First-principles data

We ran r²SCAN+rVV10 on zinc-blende InP (F-43m) and found that its magnetization M is 0.00 Bohr magnetons per atom. When LiCu2Bi8Sb (No. 156) is calculated with r²SCAN+rVV10, the magnetization M is 0.00 Bohr magnetons per atom. We ran DFT-r2SCAN on Li4C4Bi (No. 166) and found that its magnetization M is 0.00 Bohr magnetons per atom. We ran DFT-r2SCAN on Ba3Y2O6 (No. 139) and found that its magnetization M is 0.00 Bohr magnetons per atom. When ZnGa2GeAs4 (No. 121) is calculated with HSE06+D3, the magnetization M is 0.00 Bohr magnetons per atom. We ran DFT-r2SCAN on Ba2La2Sc2HfRu2As2O8 (No. 139) and found that its magnetization M is 0.00 Bohr magnetons per atom. When Sr2SbI (R-3m) is calculated with r²SCAN+rVV10, the magnetization M is 0.00 Bohr magnetons per atom. We ran DFT-r2SCAN on CoBe6 (No. 148) and found that its magnetization M is 0.00 Bohr magnetons per atom. We ran DFT-r2SCAN on PbCeN (No. 129) and found that its magnetization M is 0.00 Bohr magnetons per atom. We ran DFT-r2SCAN on Sr3FeVReO9 (No. 186) and found that its magnetization M is 0.00 Bohr magnetons per atom. When Cr2SiO5 (No. 2) is calculated with DFT-r2SCAN, the magnetization M is 0.00 Bohr magnetons per atom. When lead titanate (PbTiO3) (No. 186) is calculated with r²SCANh, the magnetization M is 0.00 Bohr magnetons per atom.